Ga2TeSe in P63mc, 2D slab, 1L by PET-MAD-S 1.6+D3(BJ) (machine-learned potential) => cleavage energy Ecl 0.30 J/m2
6R-lead iodide by PBE+D3(BJ) => effective mass of electrons 0.34 m₀
Hf2CN in P-3m1, (10-10) slab, 5.5 Å thick film by PBEsol => theoretical band-gap energy 0.00 eV
SnGeSe4 in P2/m by PET-OMat-S (machine-learned potential) (remark: doubtful: it includes the strain energy of another functional's geometry) => formation energy per atom -0.20 eV atom⁻¹
CaCu5 in P6/mmm, neutral Ca vacancy, Cu-rich environment, 36 atoms per supercell by r2SCAN (remark: doubtful: it includes the strain energy of another functional's geometry) => energy of formation 2.14 eV
W3Ge2Si4 in C2/m, (100) slab, 8.0 Å thick film by PBE => surface energy γ 2.00 J/m2
ZnCd3Te2Se2 in Fmm2 by PBE => mass per unit volume 5.428 g/cm3, average nearest-neighbour interatomic distance 2.631 Å, lattice parameter a 8.889 Å, cell length b 8.949 Å, c lattice constant 12.55 Å, average nearest-neighbor distance around Cd (CN = 4) 2.775 Å
InGaS2 in P-6m2, neutral In vacancy, simulation box of 32 atoms by PBE+D3 (remark: doubtful: the moment doesn't fit the electron count, so bands are partly filled on this k-mesh) => net spin magnetic moment per cell 0.552 Bohr magnetons, maximum spin magnetic moment on a single atom 0.050 Bohr magnetons